hexagonal yttrium oxysulfide (space group #164) by derived from HSE06, and from the study of doping limits (r²SCAN, against HSE06's band edges) -> energy difference between the n-type and p-type doping limits 4.51 eV
cubic yttrium oxide by derived from HSE06, and from the study of doping limits (r²SCAN, against HSE06's band edges) -> energy difference between the n-type and p-type doping limits 4.99 eV
Cu₂HgGeSe₂S₂ (space group #5) by derived from HSE06, and from the study of doping limits (r²SCAN, against HSE06's band edges) -> energy difference between the n-type and p-type doping limits 0.61 eV
Ba5OS4 (space group I4) by derived from HSE06, and from the study of doping limits (r²SCAN, against HSE06's band edges) -> energy difference between the n-type and p-type doping limits 2.94 eV
CdZn3Se4 (space group P-43m) by derived from HSE06, and from the study of doping limits (r²SCAN+rVV10, against HSE06's band edges) -> energy difference between the n-type and p-type doping limits 2.74 eV
AgAlTeS (space group #9) by derived from HSE06, and from the study of doping limits (r²SCAN, against HSE06's band edges) -> energy difference between the n-type and p-type doping limits 1.27 eV
half-Heusler LiAlSi by derived from HSE06, and from the study of doping limits (r²SCAN, against HSE06's band edges) -> energy difference between the n-type and p-type doping limits 1.28 eV
NdAsTe (space group Pnma) by derived from HSE06, and from the study of doping limits (r²SCAN+rVV10, against HSE06's band edges) -> energy difference between the n-type and p-type doping limits 1.70 eV
Mg2HgCdS4 (space group Pc) by derived from HSE06, and from the study of doping limits (r²SCAN+rVV10, against HSE06's band edges) -> energy difference between the n-type and p-type doping limits 2.28 eV
zinc-blende aluminum antimonide by derived from HSE06, and from the study of doping limits (r²SCAN, against HSE06's band edges) -> energy difference between the n-type and p-type doping limits 2.39 eV
ZnHfN₂ (space group #156) by derived from HSE06, and from the study of doping limits (r²SCAN, against HSE06's band edges) -> energy difference between the n-type and p-type doping limits 1.06 eV
ZnSiAsP (space group #24) by derived from HSE06, and from the study of doping limits (r²SCAN, against HSE06's band edges) -> energy difference between the n-type and p-type doping limits 1.85 eV